{"formula": "aqueous species Pt(C2H7NO)2²⁺", "case": "square planar, singlet, ligand bound by 2 alcohol OH and 2 amine N, protonated at coordinated alcohol O ×2; ligand, in any protonation state: ethanolamine", "xc": "B3LYP-D4/C-PCM with 12 explicit outer waters", "avg. d(Pt–N_amine) [Å]": 2.032, "⟨r(Pt–OH_alcohol)⟩ [Å]": 2.086, "number of H-bonds donated to outer-shell waters": 6, "H-bond count with outer waters (solute as acceptor)": 1}